We ran r2SCAN+rVV10 on a free-standing Hf0.5Zr0.5O2 slab (parent phase: tetragonal P42/nmc, orientation: (112), cation layers: 8) (indices in the a, b, c = 3.6, 3.6, 5.2 Å setting, Hf/Zr alternating plane by plane, after adsorption of 3 H2O per side per 37 Å² cell) (remark: not checked against measurements; it may have no barrier to the lower form; only metastable) and found that its mean bond length of O bound to 3 cations (at the surface) is 2.07 Å, its mean Bader charge of O bound to 3 cations (at the surface) is -1.31 e, its mean bond length of OH bound to 1 cation (at the surface) is 2.01 Å, its mean Bader charge of OH bound to 1 cation (at the surface) is -0.67 e, its mean bond length of OH bound to 2 cations (at the surface) is 2.18 Å and its mean Bader charge of OH bound to 2 cations (at the surface) is -0.69 e.
We ran r2SCAN+rVV10 on a free-standing (111) film of 3 cation layers cut from polar orthorhombic (Pca21) HfO2 (polar axis c, with 4 H2O taken up on each face per 45 Å² cell) (remark: not checked against measurements) and found that its mean bond length of O bound to 3 cations (at the polarization's negative face) is 2.09 Å, its mean Bader charge of O bound to 3 cations (at the polarization's negative face) is -1.31 e, its mean bond length of O bound to 4 cations (at the polarization's negative face) is 2.17 Å, its mean Bader charge of O bound to 4 cations (at the polarization's negative face) is -1.33 e, its mean bond length of OH bound to 1 cation (at the polarization's negative face) is 2.08 Å and its mean Bader charge of OH bound to 1 cation (at the polarization's negative face) is -0.67 e.
We ran r2SCAN+rVV10 on a free-standing (100) film of 8 cation layers cut from tetragonal (P42/nmc) ZrO2 (indexed on a 3.6 × 3.6 × 5.2 Å cell, in-plane lattice relaxed, with areas as cut, bare) (remark: not checked against measurements; the film left that phase as it relaxed, and what it became depends on the search) and found that its mean bond length of O bound to 3 cations (at the surface) is 2.14 Å and its mean Bader charge of O bound to 3 cations (at the surface) is -1.32 e.
We ran r2SCAN+rVV10 on a free-standing (-201) film of 6 cation layers cut from β (C2/m) Ga2O3 (indexed on a 12.2 × 3.0 × 5.8 Å cell, 2×1 cell, with 2 H2O taken up on each face per 45 Å² cell) (remark: not checked against measurements) and found that its mean bond length of O bound to 3 cations (at the surface) is 1.89 Å, its mean Bader charge of O bound to 3 cations (at the surface) is -1.31 e, its mean bond length of OH bound to 1 cation (at the surface) is 1.80 Å, its mean Bader charge of OH bound to 1 cation (at the surface) is -0.64 e, its mean bond length of OH bound to 3 cations (at the surface) is 2.07 Å and its mean Bader charge of OH bound to 3 cations (at the surface) is -0.66 e.